First-principles data

an undercoordinated As with two Ga neighbours and one As neighbour near the Al2O3/GaAs(001) interface with an As-terminated GaAs (1.6 Å into the GaAs from interface 2, the lower As-terminated (001) face of GaAs against Al2O3, total charge 0, reaction: As-H + H′2 → As-H′ + HH′) was studied in HSE06 hybrid DFT (remark: one path at one site in one model; an end point may not be fully relaxed; the path dips below its start; not checked against measurements), where its E(initial) w.r.t. isolated passivated site (q = 0) + gas-phase H2 equals 0.29 eV. a Si dangling bond (backed by three O) near the interface of SiO2 on Si0.5Ge0.5(001) strained to Si (3.6 Å into the amorphous SiO2 from interface 2, total charge 0, reaction: Si-H + H′2 → Si-H′ + HH′) was studied in r2SCAN+rVV10 (remark: one path at one site in one model; an end point may not be fully relaxed; the same calculation in HSE06 missed its lab check), where its E(initial) w.r.t. isolated passivated site (q = 0) + gas-phase H2 equals 0.18 eV and its TS energy vs. isolated neutral passivated site + H2(g) equals 2.53 eV. Within HSE06+D3(BJ), a twofold-coordinated O with a dangling bond (bonded to two Hf) near the a-HfO2/monolayer-MoS2 interface (1.2 Å into the amorphous HfO2 from interface 1, total charge 0, reaction: O-H + H′2 → O-H′ + HH′) (remark: one path at one site in one model; not checked against measurements) is found to have an E(initial) w.r.t. isolated passivated site (q = 0) + gas-phase H2 of -0.07 eV, a TS energy vs. isolated neutral passivated site + H2(g) of 1.19 eV and a relative energy of the final state (zero = neutral passivated site alone + H2 gas) of -0.07 eV. a near-interface Ga dangling bond with three N back-bonds at SiO2 on both polar faces of Al0.25Ga0.75N (0.6 Å into the Al0.25Ga0.75N from interface 1, the metal face, (0001), of Al0.25Ga0.75N against SiO2, total charge 0, reaction: Ga-H + H′2 → Ga-H′ + HH′) was studied in HISS (remark: one path at one site in one model; not checked against measurements), where its E(initial) w.r.t. isolated passivated site (q = 0) + gas-phase H2 equals -0.11 eV and its relative energy of the final state (zero = neutral passivated site alone + H2 gas) equals -0.11 eV. a near-interface Ga dangling bond with three As back-bonds at Al2O3/In0.5Ga0.5As(110) (1.2 Å into the In0.5Ga0.5As from interface 1, the upper (110) face of In0.5Ga0.5As against Al2O3, total charge 0, reaction: Ga-H + H′2 → Ga-H′ + HH′) was studied in r2SCAN+rVV10 (remark: one path at one site in one model; not checked against measurements), where its E(initial) w.r.t. isolated passivated site (q = 0) + gas-phase H2 equals 0.48 eV, its TS energy vs. isolated neutral passivated site + H2(g) equals 1.20 eV and its relative energy of the final state (zero = neutral passivated site alone + H2 gas) equals 0.00 eV.